Task: estimate the DFT-r2SCAN result for hexagonal Y5As3 (P63/mcm, No. 193).
Answer: formation energy per atom -1.26 eV/atom

Task: estimate the DFT-r2SCAN result for rhombohedral Sm2BiTe (R-3m, No. 166).
Answer: density 8.26 g/cm³, E_hull (compound itself excluded from the hull) 4 meV atom⁻¹ and density of states at the Fermi level 0.40 per eV per atom

Q: What does r2SCAN+rVV10 give for tetragonal YBr2 (I4/mmm, No. 139)?
A: The atomic volume is 26.6 Å3/atom.

Q: What does DFT-HSE06 give for tetragonal BaCd3Sn4P8 (P-4, No. 81)?
A: The calculated energy band gap is 1.03 eV.

Task: estimate the r2SCAN, without spin-orbit coupling, over all directions result for BiF3 (R-3c).
Answer: average electron effective mass 0.61 m_e

Q: What does DFT-r2SCAN give for tetragonal MgIrIn (P42/mnm, No. 136)?
A: The calculated energy band gap is 0.00 eV.

Q: What does DFT-r2SCAN give for orthorhombic V3N (C2221, No. 20)?
A: The shear modulus G is 100 GPa and the Young modulus is 263 GPa.

Q: What does DFT-r2SCAN give for tetragonal PdAu3H (P4/nmm, No. 129)?
A: The density is 16.28 g/cm³, the E_hull (compound itself excluded from the hull) is 34 meV atom⁻¹ and the density of states at the Fermi level is 0.25 per eV per atom.

Q: What does DFT-r2SCAN give for rhombohedral SnGeO3 (R-3, No. 148)?
A: The formation energy per atom is -1.67 eV/atom.

Task: estimate the HSE06+D3 result for rhombohedral TlBiTeSe (R3m, No. 160).
Answer: magnetic moment 0.00 μB per atom

Task: estimate the DFT-r2SCAN result for cubic TaMnCo2 (Fm-3m, No. 225).
Answer: atomic volume 13.2 Å3/atom

Task: estimate the DFT-r2SCAN result for the (1-10) surface of Y4Si3H4Br4F10 (P-1).
Answer: surface formation energy 0.53 J/m^2

Task: estimate the HSE06+D3 result for PtHf5Zr6S24 (P-31m).
Answer: formation energy per atom -1.62 eV/atom

Q: What does DFT-r2SCAN give for CdZnP4 (Cc)?
A: The density is 3.78 g/cm³, the E_hull (compound itself excluded from the hull) is 54 meV atom⁻¹ and the cohesive energy Ec is 2.89 eV/atom.

Task: estimate the DFT-r2SCAN result for orthorhombic ScZr2C3 (Immm, No. 71).
Answer: formation energy per atom -0.79 eV/atom

Q: What does r2SCANh give for LiNbO2F2 (Pc)?
A: The calculated energy band gap is 4.63 eV.

Q: What does DFT-r2SCAN give for the cubic MgHf6N8 (100) surface (Fm-3m, No. 225)?
A: The surface formation energy is 1.50 J/m^2.

Task: estimate the DFT-r2SCAN result for the full-Heusler Fe2MnSi (331) surface.
Answer: WF 4.24 eV

Q: What does HSEsol give for monoclinic BaBiO3 (C2/m)?
A: The calculated smallest direct gap is 2.06 eV, the density is 8.19 g/cm³ and the E_hull (compound itself excluded from the hull) is -22 meV atom⁻¹.
In the lab, BaBiO3 (orthorhombic) shows a density of 7.88 g/cm³.

Task: estimate the DFT-r2SCAN result for tetragonal MgBeSi2P4 (I-4, No. 82).
Answer: atomic volume 18.8 Å3/atom

Q: What does DFT-HSE06 give for monoclinic Cs2Nd2(SeO3)(TeO3)I4 (P21/m, No. 11)?
A: The density is 4.37 g/cm³ and the E_hull (compound itself excluded from the hull) is 22 meV atom⁻¹.

Task: estimate the DFT-r2SCAN result for the (60-61) surface of Cr9C7N2 (P-6m2) (no spin).
Answer: surface formation energy 3.53 J/m^2

Task: estimate the DFT-r2SCAN result for orthorhombic Hf2TaO2N3 (Cmcm, No. 63).
Answer: shear modulus G 92 GPa and Young modulus 242 GPa

Q: What does r2SCAN+rVV10 give for hexagonal ZnTaWN3 (P63mc, No. 186)?
A: The magnetic moment is 0.00 μB per atom.

Q: What does anisotropic Eliashberg theory in r2SCAN give for orthorhombic Zr3BN (Cmcm, No. 63)?
A: The Tc (anisotropic Eliashberg, r2SCAN, any SOC correction included) is 2.0 K.

Q: What does DFT-r2SCAN give for the monoclinic Ca2Al3Si5 (101) surface (Pm, No. 6)?
A: The surface formation energy is 0.88 J/m^2.

Task: estimate the DFT-r2SCAN result for cubic Sc2FeCu (Fm-3m, No. 225).
Answer: shear modulus G 35 GPa and Young modulus 93 GPa

Task: estimate the DFT-r2SCAN result for the cubic Co2FeSi (211) surface (Fm-3m, No. 225).
Answer: WF 4.31 eV

Task: estimate the optB86b-vdW result for trigonal S (P3221, No. 154).
Answer: density 2.26 g/cm³ and E_hull (compound itself excluded from the hull) 17 meV atom⁻¹
In experiments on S (S8 molecular solid, Fddd), the density is 2.07 g/cm³ (298 K).

Task: estimate the DFT-PBEsol result for MgHfH4 (R-3m).
Answer: calculated energy band gap 0.00 eV

Task: estimate the HSE06+D3 result for Cs3AgZnGaSb3 (P-6).
Answer: calculated energy band gap 1.09 eV

Q: What does DFT-r2SCAN give for trigonal Ca2MgC3P2 (P-3m1, No. 164)?
A: The formation energy per atom is -0.73 eV/atom.